Simulation summary

Formula; Symmetry; System; Method; Result
MnNi9Ga2 intermetallic; P4/mmm, tetragonal; -; r2SCAN; "unscreened free-carrier plasma energy ħω_p 4.39 eV; smallest eigenvalue of the unscreened plasma frequency tensor 4.07 eV; lowest-energy plasmon 13.14 eV; localized surface plasmon resonance quality factor −ε1/ε2 at 633 nm 0.39; αs (opaque sample) 34 %; fraction of daylight transmitted by a 10-nm-thick film 20 %"
zirconium ruthenium phosphide ZrRu6P4; P-6m2, hexagonal; -; r2SCAN; density of states at the Fermi level 0.36 per eV per atom
Sc3Ir3Ge2B; P-62m, hexagonal; -; r2SCAN; DOS(EF) (with SOC) 0.32 per eV per atom
lithium lead yttrium fluoride LiPbYF6; P-31c, trigonal; -; HSE06; calculated band gap Eg 6.8 eV
La2Zr2O5S2; I4/mmm, tetragonal; -; r2SCAN; "me* (DOS) 1.2 m_e; effective density of states at the conduction band edge at room temperature 3.4e+19 cm^-3; energy of the next conduction band above the lowest one 0.25 eV; effective mass of a hole (m*h) 0.79 m_e; valence-band density-of-states effective mass 2.8 m_e; effective density of states in the valence band at room temperature 1.2e+20 cm^-3"
calcium iron nitride Ca6FeN5; P63/mcm, hexagonal; -; r2SCAN; average spin moment ms per Fe site including the moments it induces 2.99 μ_B
YAgTeS; R-3m, rhombohedral; -; r2SCAN+rVV10; "Vzz(S) -1.17 ×10²¹ V/m²; EFG asymmetry parameter η at the S site 0.00; S NQCC (absolute value) 1.96 MHz; frequency of the uppermost S NQR line 0.978 MHz"
PbLaO2Cl; P21/m; -; r2SCAN; "per-atom electron population of the occupied Pb(6s) states 1.8; occupied Pb 6s band centre relative to the VBM -5.59 eV; per-atom electron population of the occupied Pb(6p) states 1.0; occupied Pb 6p band centre relative to the VBM -2.29 eV; per-atom electron population of the occupied La(5d) states 1.2; occupied La 5d band centre relative to the VBM -2.59 eV"
Ni14RhCu; Amm2; -; r2SCAN; "average Bader volume per Ni atom 10.7 Å³; average Bader volume per Rh atom 14.1 Å³; average Bader volume per Cu atom 10.3 Å³"
FePd6Cu2; C2/m; -; r2SCAN; "shortest Fe–Pd bond length 2.56 Å; shortest Pd–Cu bond length 2.61 Å"
Sc3CoGa2; Pnma; -; r2SCAN; "average Bader volume per Sc atom 12.6 Å³; average Bader volume per Co atom 19.6 Å³; average Bader volume per Ga atom 27.2 Å³"
lead cadmium osmium oxide Pb2CdOsO6; P21/c, monoclinic; 189Os nuclear gamma resonance (NGR) spectrum; r2SCAN; δ(Os) relative to the ¹⁸⁹Ir source -0.62 mm/s
Sr2Ir3PdSb4; P-4m2; -; r2SCAN; "average Bader volume per Sr atom 18.6 Å³; average Bader volume per Ir atom 25.5 Å³; average Bader volume per Pd atom 21.1 Å³; average Bader volume per Sb atom 22.5 Å³"
PdPtAgIn intermetallic; Pmmm, orthorhombic; -; r2SCAN; "shear modulus 56.0 GPa; Young's modulus of elasticity 150 GPa; Poisson's ratio ν 0.34; ρ_calc 13.1 g/cm3; hydrostatic bulk modulus 154 GPa; AU 0.49"
Sr2CaBiO6; C2/m; -; r2SCAN; calculated band gap with SOC 0.00 eV
zirconium carbide Zr4C3; C2/m, monoclinic; -; r2SCAN; "450 nm reflectance 39 %; 550 nm reflectance 40 %; 633 nm reflectance 43 %; 650 nm reflectance 43 %"